tetragonal EuSiN2 (No. 122)
functional: r2SCAN shifted to the HSE06 gap
refractive index at 589 nm (across c): 2.62
refractive index at 589 nm (along c): 2.49

orthorhombic RhTaO4 (No. 65)
functional: DFT (r2SCAN)
mean Bader charge (Rh): 1.49 e
mean Bader charge (Ta): 3.02 e
mean Bader charge (O): -1.13 e